Calculations on gaseous Ru(allyl)Br(CO)3 (name: (allyl)bromotricarbonylruthenium) with ωB97M-V//ωB97X-D3(BJ) yield a change in the cation's energy on relaxing from the neutral's geometry of -0.62 eV.
With ωB97M-V//ωB97X-D3(BJ), we obtain for gaseous W(CF3)Cl5 (name: pentachloro(trifluoromethyl)tungsten) a change in the cation's energy on relaxing from the neutral's geometry of -1.19 eV and a change in the anion's energy on relaxing from the neutral's geometry of -0.44 eV.
Calculations on gaseous norbornadiene (name: bicyclo[2.2.1]hepta-2,5-diene) with ωB97M-V//ωB97X-D3(BJ) yield a change in the cation's energy on relaxing from the neutral's geometry of -0.43 eV.
With ωB97M-V//ωB97X-D3(BJ), we obtain for gaseous GaH(OtBu) (name: (tert-butoxo)hydridogallium) a change in the cation's energy on relaxing from the neutral's geometry of -1.13 eV and a change in the anion's energy on relaxing from the neutral's geometry of -0.48 eV.
With ωB97M-V//ωB97X-D3(BJ), we obtain for gaseous SbCl3(PH3) (name: trichloro(phosphine)antimony) (remark: DFT may falsely share the charge between the ion's pieces) a change in the cation's energy on relaxing from the neutral's geometry (the cation is in loosely held pieces) of -0.85 eV.
Calculations on gaseous Te(iPr)F (name: fluoro(isopropyl)tellurium) with ωB97M-V//ωB97X-D3(BJ) yield a change in the cation's energy on relaxing from the neutral's geometry of -0.08 eV and a change in the anion's energy on relaxing from the neutral's geometry of -0.75 eV.
Calculations on gaseous Ga(MeCp)Me (name: methyl(methylcyclopentadienyl)gallium) with ωB97M-V//ωB97X-D3(BJ) yield a change in the cation's energy on relaxing from the neutral's geometry of -1.59 eV and a change in the anion's energy on relaxing from the neutral's geometry (the anion is rearranged) of -0.80 eV.
With ωB97M-V//ωB97X-D3(BJ), we obtain for gaseous BH3(NH3) (name: amminetrihydridoboron) a change in the cation's energy on relaxing from the neutral's geometry of -1.47 eV.
Calculations on gaseous SiMe(NH2)3 (name: triamino(methyl)silane) with ωB97M-V//ωB97X-D3(BJ) yield a change in the cation's energy on relaxing from the neutral's geometry of -0.63 eV.
With ωB97M-V//ωB97X-D3(BJ), we obtain for gaseous GaH2(NEtMe) (name: (ethylmethylamido)dihydridogallium) a change in the cation's energy on relaxing from the neutral's geometry of -0.38 eV.
Calculations on gaseous PH2(NMe2) (name: (dimethylamino)phosphine) with ωB97M-V//ωB97X-D3(BJ) yield a change in the cation's energy on relaxing from the neutral's geometry of -0.88 eV.
With ωB97M-V//ωB97X-D3(BJ), we obtain for gaseous SeHBr (name: bromohydridoselenium) a change in the cation's energy on relaxing from the neutral's geometry of -0.08 eV and a change in the anion's energy on relaxing from the neutral's geometry of -1.21 eV.